DFT results

Compound; Case; Method; Remark; ⁶⁷Zn quadrupolar coupling constant C_Q [MHz]
amorphous InGaZnO4 with a low mass density of 5.24 g cm⁻³; "Zn atom (bonded to 4 O; 3.83 Å from the defect) at an O vacancy holding one H (charge -1; as H on metal; the missing O was bonded to 2 In and 2 Zn; nearest metals Zn at 2.1 Å, In at 2.2 Å, In at 2.3 Å, Zn at 2.3 Å and Ga at 3.4 Å)"; LAK on r2SCAN geometries; "such values missed their lab check; a learned potential made the glass; it may ionize in a larger cell; metals trap two of the electrons, and in HSE06 such forms are almost never as stable as charge +1"; -33.1